(01-13)-oriented ordered Ba0.5Sr0.5Ge2 surface (No. 164) | r2SCAN | E_surf 0.64 J/m^2
TiBa2SiP4 (No. 5) | r2SCAN | density 3.74 g cm⁻³ | energy above the convex hull of competing phases 62 meV/atom | cohesive energy 4.41 eV/atom
MnGa2Al (P-1) | r2SCAN | cell volume per atom 15.0 Å³ per atom
NiIn2GeO6 (P1) | r2SCAN+U | density 6.64 g cm⁻³ | energy above the convex hull of competing phases 55 meV/atom